Simulation summary

Crystal  Symmetry  System  Functional  Result
Hf7Zr2Se (hafnium zirconium selenide)  #187  -  r2SCAN meta-GGA  density 11.30 g/cm³; energy above competing phases 65 meV/atom; cohesive energy 6.10 eV/atom; states at Fermi level 0.56 per eV per atom
lithium tetrahydridoberyllate  #14  -  r2SCAN meta-GGA  electronic permittivity by r2SCAN 2.84
potassium aluminium sulfate  #164  compare: structure  PBE against the same structure  energy in PBE above the lower structure in its try's report 29 meV per atom
NaLaAlF7 (sodium lanthanum aluminum fluoride)  #4  -  r2SCANh  calculated least direct gap 8.96 eV; density 4.17 g/cm³; energy above competing phases 33 meV/atom